Calculated properties

NO adsorbate on Si(111) with a complete Si–CH3 termination layer (intact molecule, surface coverage 0.87 nm^-2) was studied in HSE06-D3//r2SCAN+rVV10 (remark: not checked against measurements; the gap nearly closes, so it's sensitive to the cell and method; at best metastable, as a reacted form is lower in r2SCAN+rVV10), where its adsorbate binding energy Eb (more negative = stronger binding) equals -0.09 eV.
adsorption system of NO on hydroxylated ZrO2(-111) (monoclinic phase), 4.5 bridging OH nm^-2 (intact molecule, surface coverage 0.75 nm^-2) was studied in rev-vdW-DF2//r2SCAN+rVV10 (remark: not checked against measurements), where its adsorbate binding energy Eb (more negative = stronger binding) equals -0.46 eV.
MeSH adsorbed on bare cubic TaN(100), distorted (coverage 0.65 per nm², intact) was studied in vdW-DF2 (remark: the same calculation in r2SCAN+rVV10 missed its lab check; the thin slab distorts; the surface is metastable, as it has a lower form), where its adsorbate binding energy Eb (more negative = stronger binding) equals -0.80 eV.
Within RPA@PBEsol//r2SCAN+rVV10, SiMe3Cl adsorbed on TiN(111), with a full layer of O in the places of the next N, and H on one O in three (intact molecule, surface coverage 1.08 nm^-2) (remark: not checked against measurements; an idealized termination) is found to have an adsorbate binding energy Eb (more negative = stronger binding) of -0.50 eV.